{"formula": "GaSc₈C₄", "sg": "No. 87", "xc": "DFT-r2SCAN", "density of states at the Fermi level [per eV per atom]": 0.57}
{"formula": "RhCoLa₆", "sg": "No. 148", "xc": "DFT-r2SCAN", "density of states at the Fermi level [per eV per atom]": 0.93}
{"formula": "Fe₃MnTa₂", "sg": "No. 166", "xc": "DFT-r2SCAN", "density of states at the Fermi level [per eV per atom]": 0.73}
{"formula": "Ba4GaAl3", "sg": "Pmm2", "xc": "DFT-r2SCAN", "density of states at the Fermi level [per eV per atom]": 0.80}